First-principles data

formula & space group & method & result \\
\hline
BaCaCo2F8 & P-1 & r2SCAN+U & nearest neighbours (Co–F) 1.96 Å; nearest neighbours (Ca–F) 2.29 Å; nearest neighbours (Ba–F) 2.55 Å \\
lithium platinum silicide (Li$_{5}$Pt$_{2}$Si) & P$\bar{4}$m2 & DFT-r2SCAN & nearest neighbours (Li–Pt) 2.47 Å; nearest neighbours (Pt–Si) 2.47 Å; nearest neighbours (Li–Li) 2.54 Å \\
lanthanum niobium nitride (La$_{3}$NbN$_{4}$) & Pmn2$_{1}$ & DFT-r2SCAN & nearest neighbours (Nb–N) 1.93 Å; nearest neighbours (La–N) 2.39 Å \\
barium tantalum arsenide (BaTa$_{2}$As$_{2}$) & I4/mmm & DFT-r2SCAN & nearest neighbours (Ta–As) 2.66 Å; nearest neighbours (Ba–As) 3.40 Å \\
niobium vanadium antimonide (NbVSb$_{4}$) & Cm & DFT-r2SCAN & nearest neighbours (V–Sb) 2.74 Å; nearest neighbours (Sb–Sb) 2.81 Å; nearest neighbours (Nb–Sb) 2.84 Å \\
K3Tb2YO6 & C2/m & DFT-r2SCAN & nearest neighbours (Y–O) 2.31 Å; nearest neighbours (Tb–O) 2.32 Å; nearest neighbours (K–O) 2.79 Å \\
lithium chromium nitride (Li$_{5}$Cr$_{2}$N$_{5}$) & P$\bar{1}$ & DFT-r2SCAN & nearest neighbours (Cr–N) 1.66 Å; nearest neighbours (Li–N) 1.99 Å \\
Rb2UO2I4 & C2/m & r2SCAN+rVV10 & nearest neighbours (U–O) 1.77 Å; nearest neighbours (U–I) 3.05 Å; nearest neighbours (Rb–O) 3.30 Å \\
lanthanum rhodium iridium germanide (La$_{2}$RhIr$_{3}$Ge$_{4}$) & P$\bar{4}$m2 & DFT-r2SCAN & nearest neighbours (Ir–Ge) 2.47 Å; nearest neighbours (Rh–Ge) 2.51 Å; nearest neighbours (La–Ir) 3.26 Å \\
Hf-Cu-Au compound HfCuAu & P4/mmm & DFT-r2SCAN & nearest neighbours (Cu–Au) 2.76 Å; nearest neighbours (Hf–Au) 2.76 Å \\
rubidium sodium telluride (RbNaTe) & P4/nmm & r2SCAN+rVV10 & nearest neighbours (Na–Te) 3.12 Å; nearest neighbours (Rb–Te) 3.67 Å \\
Zr6RhSb2 & P-62m & DFT-r2SCAN & nearest neighbours (Zr–Rh) 2.67 Å; nearest neighbours (Zr–Sb) 3.01 Å \\
Ta-Mo compound Ta$_{7}$Mo & Cmmm & DFT-r2SCAN & nearest neighbours (Ta–Mo) 2.79 Å; nearest neighbours (Ta–Ta) 2.85 Å \\
strontium magnesium gallium germanide (Sr$_{2}$MgGa$_{4}$Ge$_{3}$) & P$\bar{4}$m2 & DFT-r2SCAN & nearest neighbours (Ga–Ge) 2.64 Å; nearest neighbours (Mg–Ga) 2.74 Å; nearest neighbours (Sr–Ga) 3.41 Å \\
La-Rh-Pd compound La$_{4}$Rh$_{2}$Pd$_{5}$ & P2/m & DFT-r2SCAN & nearest neighbours (Rh–Rh) 2.70 Å; nearest neighbours (Pd–Pd) 2.74 Å; nearest neighbours (Rh–Pd) 2.76 Å; nearest neighbours (La–Rh) 2.86 Å; nearest neighbours (La–Pd) 2.92 Å \\
calcium palladium silver arsenide (Ca$_{2}$Pd$_{3}$AgAs$_{4}$) & P$\bar{4}$m2 & DFT-r2SCAN & nearest neighbours (Pd–As) 2.44 Å; nearest neighbours (Ag–As) 2.63 Å; nearest neighbours (Ca–As) 3.27 Å \\